## low-density amorphous InGaZnO4 (4.75 g/cm³), Zn atom (bonded to 3 O; 2.95 Å from the defect) at interstitial H (charge -1; as a hydroxyl; nearest metals In at 2.7 Å, In at 2.8 Å, In at 2.8 Å, Ga at 2.8 Å and Ga at 2.9 Å)
r²SCAN results
remark: not checked against measurements; a learned potential made the glass; it may ionize in a larger cell; metals trap two of the electrons, and in HSE06 such forms are almost never as stable as charge +1; includes a lasting rearrangement of the glass; without the cell's charged background, about 0.2 eV higher per unit of positive charge; with the core hole its sign may differ
Zn 1s binding energy shift in the initial-state approximation, relative to the Zn mean in the pristine film: 0.87 eV
initial-state chemical shift of the Zn 1s XPS binding energy from the same atom's defect-free value: 0.28 eV